DFT results

Compound; Symmetry; System; Method; Remark; Result
Ba₄Mg₂RhCu; P-6m2, No. 187; neutral Rh-on-Mg antisite defect (Rh_Mg) (next to 3 Rh), 32-atom cell; DFT-HSE06; -; density of states within about 0.4 eV of the Fermi level 0.704 states/eV per atom
TiPt₅P; P4/mmm, No. 123; neutral Ti interstitial (Tiᵢ), 28-atom cell; DFT-PBEsol; -; density of states within about 0.4 eV of the Fermi level 0.849 states/eV per atom
ScZrN₂; R-3m, No. 166; N-site C (C_N), 1 in 14; SevenNet-0 (machine-learned potential); -; substitution energy 1.93 eV
BeTe; F-43m, No. 216; Te-site Ge (Ge_Te), 1 in 27; r2SCAN+D3(BJ); -; "net spin moment of the cell 2 μB; largest spin moment on one atom 0.403 μB"
NiAuSn3; P21/c; (100) surface, 13.1 Å film; DFT-PBEsol; doubtful; density of states within about 0.2 eV of the Fermi level 0.473 states/eV per atom
(1 0 0) Li₂CN₂ surface; I4/mmm, No. 139; 5.5 Å film; LAK; -; ionization potential 5.04 eV
PbAt₂; R-3m, No. 166; 2D form, 2 layers; DFT-HSE06; -; "calculated smallest direct gap 2.575 eV; hole mass (harmonic mean over directions) 1.117 m_e"
ZrB₂; P-3m1, No. 164; Zr-site Na (Na_Zr), 1 in 18; DFT-HSE06; -; density of states within about 0.4 eV of the Fermi level 0.087 states/eV per atom
VH4O2ICl; Cm; -; MS-B86bl; "not the ground state; doubtful: it relaxed to a cell whose proportions differ from the given one's by over 8%"; electron effective mass 1.61 m_e
(0 0 1) TlAt surface; Fm-3m, No. 225; 3.5 Å film; DFT-r2SCAN; -; calculated smallest direct gap 2.638 eV
Co₃PdZr₂Si₄; C222, No. 21; -; DFT-PBEsol; -; "longitudinal speed of sound in a polycrystal 6.868 km/s; transverse speed of sound in a polycrystal 3.829 km/s; elastic Debye temperature 530.2 K"
CuZnOS; P3m1, No. 156; -; MACE-MPA-0 (machine-learned potential); -; lowest optical phonon at the zone centre (negative if imaginary) 71.60 cm⁻¹
Ni₂Ge; P6₃/mmc, No. 194; Ge-site Sb (Sb_Ge), 1 in 12; DFT-r2SCAN; -; density of states within about 0.4 eV of the Fermi level 0.558 states/eV per atom
B20 NiSi; P2₁3, No. 198; -; HISS; -; density of states within about 0.4 eV of the Fermi level 0.228 states/eV per atom
LaCoC; P42/mmc; Sr substituting for La, 1 in 8; DFT-PBEsol; doubtful: the k-mesh, or the interpolation on it, may be too coarse; density of states within about 0.4 eV of the Fermi level 0.794 states/eV per atom
TiSi4C5; Imm2; B substituting for C (next to 4 Si), 1 in 25; DFT-r2SCAN; -; substitution energy 2.38 eV
Ta2Nb; I4/mmm; (100) surface, 11.5 Å film; DFT-PBEsol; -; work function 3.79 eV
CuIn; P6/mmm; (10-10) surface, 6.1 Å film; DFT-r2SCAN; -; "mean distance to the nearest neighbour 2.573 Å; distance between the film's outermost nuclei 4.831 Å; shortest distance between two atoms 2.500 Å"
Bi4YIn3O12; P1; -; DFT-r2SCAN; -; mean distance from Y to its 6 nearest neighbours 2.265 Å
Ga4AlAs2Sb3; Cm; neutral Ga vacancy (next to 2 As and 2 Sb), 30-atom cell, from the pure elements; DFT-r2SCAN; -; formation energy 2.87 eV
Fe2RhAu; -; (100) film, about 8 Å thick ({110} on the underlying tetragonal axes); DFT-PBEsol; -; magnetic moment 1.70 μB/atom
(1 1 0) Al₂SiS surface; I-42d, No. 122; 7.8 Å film; DFT-PBEsol; -; surface energy 0.78 J/m2
(11-20) Hf₄C₂AsSe surface; P-6m2, No. 187; 6.8 Å film; rev-vdW-DF2; -; density of states within about 0.2 eV of the Fermi level 0.457 states/eV per atom
GeSi₁₃C₂; Cm, No. 8; Si-site In (In_Si) (site 1 of 10), 1 in 26; MGGAC; -; density of states within about 0.4 eV of the Fermi level 0.090 states/eV per atom
ScAuZnAl; F-43m; (110) surface, 9.1 Å film; optB88-vdW; -; work function 4.42 eV
Cu₂Ni₃Sn₂; Cm, No. 8; -; DFT-HSE06; -; density of states within about 0.2 eV of the Fermi level 0.438 states/eV per atom
CaF2-type NiSi₂; -; -; DFT-r2SCAN; -; density of states within about 0.4 eV of the Fermi level 0.278 states/eV per atom
Cd₄Si₃GeP₄As₄; P1, No. 1; -; DFT-PBEsol; -; electron effective mass 0.09 m_e
Rb4Cu3AuO8; Cm; -; MACE-MPA-0 (machine-learned potential); -; formation energy -1.08 eV/atom
Sc₄IrCu₂In; R-3m, No. 166; -; DFT-PBEsol; -; formation energy -0.53 eV/atom
LaPd₆Bi; P4/mmm, No. 123; Bi-site Sn (Sn_Bi), 1 in 4; optPBE-vdW; -; substitution energy -0.97 eV
BaAg; Pnma; (010) surface, 9.7 Å film; DFT-r2SCAN; -; work function 2.46 eV